Computed values

Compound; Symmetry; Case; measured; Functional; Remark; Result
rhombohedral CaGa2As2; R-3m, No. 166; -; -; DFT (r2SCAN); -; computed direct band gap 0.192 eV
monoclinic Zr2Te3SeCl4; Cm, No. 8; -; -; r²SCAN0; -; computed band gap Eg 2.31 eV
orthorhombic SrPdH4; Immm, No. 71; -; -; PET-OMAD-S (machine-learned potential); -; "arithmetic mean of the Voigt and Reuss shear moduli 18.36 GPa; Hill Young's modulus EH 47.73 GPa; Poisson's ratio (Voigt–Reuss–Hill average) 0.300; polycrystalline longitudinal sound velocity 3.714 km/s; isotropic aggregate VS 1.987 km/s; θD^el 290.3 K"
orthorhombic ZrNb2C; Cmmm, No. 65; -; -; DFT (r2SCAN); -; cell volume per atom 16.4 Å3/atom
tetragonal NbVN; P4/nmm, No. 129; -; -; DFT (r2SCAN); -; electrical resistivity at 300 K 18.7 μΩ cm
monoclinic PtPdSe4; C2/m, No. 12; under biaxial strain of -1.5% in the (100) plane; -; r²SCAN+D3(BJ); -; cell volume per atom 20.1 Å3/atom
orthorhombic Mn3B4; Immm, No. 71; -; density = 5.983 g/cm³ (X-ray); DFT (r2SCAN); doubtful: two programs disagree under PBEsol; theoretical density 6.071 g/cm^3
cubic ZnCd2; Fm-3m, No. 225; cell parameters taken from ZnSn2; -; DFT-PBEsol; doubtful; "density of states within about 0.2 eV of the Fermi energy 0.389 states/eV per atom; mean Fermi speed 11.83 10⁵ m/s"
trigonal AgCs2GaF6; P-3m1, No. 164; -; -; DFT-PBEsol; -; "arithmetic mean of the Voigt and Reuss shear moduli 7.51 GPa; Hill Young's modulus EH 19.37 GPa; elastic tensor component C11 28.37 GPa; elastic tensor component C12 9.72 GPa; elastic tensor component C13 1.08 GPa"
orthorhombic Ag2S; Cmcm, No. 63; -; -; DFT-PBEsol; without LO-TO splitting; highest-frequency Γ mode without LO–TO splitting 294 cm^-1
tetragonal TiPS; P4/nmm, No. 129; -; -; MACE-MPA-0 (machine-learned potential); -; cell volume per atom 13.9 Å3/atom
rhombohedral MnCo4Ga3; R-3m, No. 166; -; -; DFT (r2SCAN); -; "cell length a 4.034 Å; c-axis lattice parameter 19.81 Å; theoretical density 8.919 g/cm^3; average nearest-neighbor distance 2.450 Å; shortest center-to-vertex distance in the Mn coordination polyhedron 2.483 Å; longest Mn bond length in the first coordination shell 2.508 Å"
rhombohedral Pb3ZnSe2Te2; R3m, No. 160; -; -; DFT-PBEsol; -; frequency of the lowest Γ-point optical mode (negative values denote imaginary frequencies) 11.64 cm^-1
hexagonal-diamond Ge; P63/mmc; -2% uniaxial strain along [1-100]; -; DFT (LDA); -; "strain energy per atom 3.734 meV/atom; longitudinal stress in uniaxial tension (+) or compression (−) -2.591 GPa"
orthorhombic TaTiSi; Cmcm, No. 63; -; -; DFT (r2SCAN); -; "density of states within about 0.2 eV of the Fermi energy 0.762 states/eV per atom; intraband plasma frequency ωp (isotropic average) 3.242 eV; orientationally averaged ρλ figure of merit 14.71 10⁻¹⁶ Ω m²"
TiWPtCu; Pmmm; -; -; DFT-PBEsol; -; enthalpy of formation -0.23 eV atom⁻¹